| Crystal | Symmetry | Case | Method | Remark | Result |
|---|---|---|---|---|---|
| Ga5AlP4As2 | No. 8 | - | PET-OMat-S+D3(BJ) (machine-learned potential) | - | mean atomic volume 21 Å^3/atom |
| NbMnCoAl intermetallic | No. 216 | - | WC | - | frequency of the lowest Γ-point optical mode (negative values denote imaginary frequencies) 213.8 cm^-1 |
| ruthenium chromium oxide (RuCr2O6) | No. 136 | - | PBE+U | - | cell length a 4.582 angstrom; unit-cell edge length c 9.028 angstrom |
| ordered TiGa0.5Al0.5 | No. 25 | - | rev-vdW-DF2 | - | calculated bandgap energy 0.0 eV |
| scandium copper gallium oxide (ScCu2GaO4) | No. 164 | with the lattice vectors of ScCu2InO4 | MACE-MPA-0 (machine-learned potential) | without LO-TO splitting | ω_max(Γ) 612 cm^-1 |
| indium gallium aluminum phosphide (InGaAlP3) | No. 156 | - | GFN1-xTB (tight binding) | - | frequency of the lowest Γ-point optical mode (negative values denote imaginary frequencies) 49.99 cm^-1 |
| magnesium germanium arsenide | No. 33 | - | PET-OMat-S (machine-learned potential) | - | E_form -0.3 eV per atom |
| HfTa2W2Cr intermetallic | No. 12 | with the lattice vectors of TiTa2W2Cr | r²SCAN | - | average DOS within approximately ±0.2 eV of the Fermi level 0.404 states/eV per atom |